r²SCAN on PBEsol geometries run on tetragonal copper dialuminide [I4/mcm], Cl randomly substituted for Al, 4% of Al sites, equivalent to 2.9 per 100 total lattice sites (remark: many defects may have changed form on relaxing) finished: electronic density of states at the Fermi energy, N(EF) = 0.30 states/(eV atom)
HSE run on zinc-blende boron nitride, manganese on the boron site (Mn_B), net spin moment: 3 μB for charge +1, 4 μB for charge 0, metastable defect configuration for charge +1 (remark: such barriers missed their lab check, and real ones can be far lower) finished: activation barrier for capture of a hole at charge 0, Marcus model = 0.44 eV
r²SCAN on r²SCAN+rVV10 geometries run on Al in place of Zr at the 180° domain wall on (100) in polar orthorhombic (Pca21) ZrO2, with the tetragonal pattern kept and the polar layers in register, charge -1, defect at (0, 0, 0) of the non-polar parent's cell, one defect per 51 Å² of wall (remark: not checked against measurements; uncorrected for its images' field, which can attract the wall) finished: unsigned energy difference of the defect between the two domains = 0.009 eV
r²SCAN run on an O vacancy near the interface of Al2O3 on In-terminated InP(001), 3.5 Å into the amorphous Al2O3 from interface 1, the upper cation-terminated (001) face of InP against Al2O3, at a site bonded to 3 Al (remark: one site in one model; shallow levels aren't counted; includes a wider rearrangement of the stack; a lower structure may be missing) finished: charge state stable throughout the band gap of InP = 2 e